Simulation summary

According to GGA-PBEsol, the (110) surface of Mg2Cr2O7 (C2/m) (9.9 Å film) has a conduction band minimum below the vacuum level of 4.42 eV.

According to r²SCAN, the (010) surface of YO2 (C2/m) (9.3 Å film) has a conduction band minimum below the vacuum level of 0.99 eV.